Crystal	Space group	Case	Functional	Electron density-of-states effective mass (HSE06 without spin-orbit coupling) [mₑ]
Bi3SbO7	P-1	carriers: electrons	HSE06 without spin-orbit coupling, at 300 K	1.33